First-principles data

The etch step (*Si)2(*SiH)CF + HF(g) → (*Si)2CHF + *SiHF (HF breaking the C-Si dimer bond; C in place of the reacting Si atom) on Si(100)-(2×1), with one H on each dimer atom (1.18 nm² cell) was studied in r2SCAN+rVV10, where its difference in outward supercell dipole between the transition state and the starting surface (TS minus surface) equals -0.10 e Å, its charge q on the reacting C at the TS geometry by Hirshfeld partitioning equals -0.13 e, its charge q on the reacting Si at the TS geometry by Hirshfeld partitioning equals 0.20 e, its charge q on the reacting F at the TS geometry by Hirshfeld partitioning equals -0.16 e, its charge q on the reacting H at the TS geometry by Hirshfeld partitioning equals 0.08 e and its change in outward dipole moment per cell from the initial surface to the adsorbed products equals -0.01 e Å.